DFT results

Crystal & Case & Functional & Result \\
\hline
O-deficient, Y-doped monoclinic Hf0.25Zr0.75O2 (P21/c), 12.5% of cation sites holding Y and 3.12% of O sites empty for charge neutrality & 0 GPa, Zr21Hf7Y4O62 quasirandom supercell, single configuration & r2SCAN+rVV10 & density 6.596 g/cm³; effective polar phonon frequency 338 cm-1 \\
AlN:P (wurtzite, 8.33% of anion sites substituted) & Al48P4N44 cell at its equilibrium lattice parameters & r2SCAN+rVV10 & density 3.201 g/cm³; effective polar phonon frequency (perpendicular to c) 644 cm-1; effective polar phonon frequency (along c) 565 cm-1 \\